the reaction MoH2Cp2(g) + 3 SiH3Cl(g) → MoSi2(s) + cyclo[CH(SiCl3)CHCHCHCH](g) + CpH(g) + 5 H2(g)
functional: ωB97M(2) with measured sublimation enthalpies and rev-vdW-DF2's formation energy of the solid
remark: the same calculation in ωB97M-V missed its lab check
enthalpy of reaction at 298 K: -1.91 eV

reaction Cu(hfac)(cod)(g) + 3 [Al(CH3)2Cl]2(g) → CuAl2(s) + Al(hfac)(CH3)2(g) + 3 Al(CH3)Cl2(g) + cod(g) + 7/3 CH3CCH(g) + 35/6 H2(g), cod: 1,5-cyclooctadiene, hfac: hexafluoroacetylacetonate
functional: r²SCAN+rVV10//rev-vdW-DF2
remark: this method missed its lab check, putting depositions too far uphill
electronic energy of reaction: 9.68 eV
reaction free energy ΔG(T = 200 °C, p_i = 1 bar for each gas): 2.70 eV
reaction free energy ΔG(T = 300 °C, p_i = 1 bar for each gas): 1.49 eV
reaction free energy ΔG(T = 400 °C, p_i = 1 bar for each gas): 0.29 eV